Within r2SCAN, a (110)-oriented Heusler ZrPd₂In surface (slab thickness = 6.9 Å) is found to have a work function of 4.0 eV.
Within r²SCAN+rVV10, a (101̄0)-oriented Mn₃Cu₄Ge₂ surface [P6̄2m, no. 189] (slab thickness = 17.9 Å) is found to have a work function of 4.4 eV.
The (11-20) surface of La2NiCuGe2 [P-6m2] (6.2 Å film) was studied in PBEsol, where its work function equals 3.6 eV.
The (010) surface of CaMg5Ga2 [Immm] (12.6 Å film) was studied in BLYP, where its work function equals 2.4 eV.
a (110)-oriented Ca₂Zn₃Ge surface [Pmc2₁, no. 26] (slab thickness = 11.4 Å) was studied in HSE06, where its work function equals 4.3 eV.
The (100) surface of Ti2RuCoSi2 [Pmn21] (7.6 Å film) was studied in LDA, where its work function equals 4.7 eV.
Within MS-PBEl, a (001)-oriented Zr₂Nb₂C₃ surface [C2/m, no. 12] (slab thickness = 10.7 Å) is found to have a work function of 3.4 eV.
a (010)-oriented HfTiN₂ surface [Pmmn, no. 59] (slab thickness = 8.7 Å) was studied in r2SCAN, where its work function equals 2.2 eV.
a (112̄0)-oriented MnIr₃ surface [P6̄m2, no. 187] (slab thickness = 8.0 Å) was studied in PBEsol (remark: doubtful), where its work function equals 4.8 eV.
Within LDA, the (100) surface of ZrMn2B2 [I4/mmm] (11.8 Å film) is found to have a work function of 3.9 eV.
Within MS-B86bl, a two-dimensional structure of Ta₂CSeTe [P3m1, no. 156] (1L) (remark: doubtful) is found to have a work function of 4.9 eV.
Within HSE06, the (110) surface of Ag3Cu7 [P4/mmm] (6.0 Å film) is found to have a work function of 4.4 eV.
Within PBEsol, a slab model of the (112̄0) surface of TiTaZnC (thickness: approx. 9 Å, indexing: ordered cell) is found to have a work function of 3.3 eV.
Within v2-sregTM, a (001)-oriented Ta₈Pt surface [Fmmm, no. 69] (slab thickness = 20.5 Å) is found to have a work function of 4.9 eV.
a (110)-oriented WMo₂Co₂ surface [I4mm, no. 107] (slab thickness = 4.4 Å) was studied in mBEEF (remark: doubtful), where its work function equals 4.9 eV.
A two-dimensional structure of ZrTiTe₄ [C2/m, no. 12] (1L) was studied in LDA (remark: doubtful), where its work function equals 5.0 eV.
Within WC, a (110)-oriented AgInSn surface [F4̄3m, no. 216] (slab thickness = 11.7 Å) is found to have a work function of 4.1 eV.
a (100)-oriented Y₈Al surface [I4/mmm, no. 139] (slab thickness = 10.4 Å) was studied in SCAN+rVV10, where its work function equals 3.1 eV.
Within r2SCAN, a (0001)-oriented Ni3Sn-type La₃Al surface (slab thickness = 8.1 Å) is found to have a work function of 3.2 eV.
The (010) surface of PtSbSe [Pmn21] (15.5 Å film) was studied in HSE06 (remark: doubtful), where its work function equals 4.3 eV.
a (110)-oriented Ag₄CuAl₃ surface [P2/m, no. 10] (slab thickness = 4.9 Å) was studied in r²SCAN+D4+SOC, where its work function equals 4.5 eV.
Within LDA, a slab model of the (100) surface of Fe₂Pt₂Ni₅ (thickness ≈ 12 Å, indices referred to the ordered cell, Mn substituted for the outermost Ni) is found to have a work function of 5.1 eV.
a (112̄0)-oriented Co₂NiAl surface [R3m, no. 160] (slab thickness = 3.8 Å) was studied in PBEsol, where its work function equals 4.4 eV.
Within rVV10, a (110)-oriented TiWB₂ surface [Amm2, no. 38] (slab thickness = 6.6 Å) is found to have a work function of 4.5 eV.
a (110)-oriented MgAg₂Cu surface [Fm3̄m, no. 225] (slab thickness = 4.4 Å) was studied in HSE06 (remark: doubtful: the k-mesh, or the interpolation on it, may be too coarse), where its work function equals 4.1 eV.
The (11-20) surface of Hf2PdP2 [P63/mmc] (7.8 Å film) was studied in HSE06, where its work function equals 4.3 eV.
The (001) surface of Zr5S2 [C2/c] (15.9 Å film) was studied in PBEsol, where its work function equals 3.5 eV.
Within r2SCAN, the (11-20) surface of PdS [P63/mmc] (9.0 Å film) is found to have a work function of 5.2 eV.
The (11-20) surface of HfAuAl [P-6m2] (4.4 Å film) was studied in LDA+SOC, where its work function equals 4.6 eV.
Within r2SCAN, a (110)-oriented La₅CS₄ surface [I4/m, no. 87] (slab thickness = 6.4 Å) is found to have a work function of 2.3 eV.
a (101̄0)-oriented YTaN₂ surface [R3̄m, no. 166] (slab thickness = 4.6 Å) was studied in HSE06, where its work function equals 3.4 eV.
Within LDA, a (0001)-oriented CoPt₂Al₄ surface [R3̄m, no. 166] (slab thickness = 6.8 Å) is found to have a work function of 4.6 eV.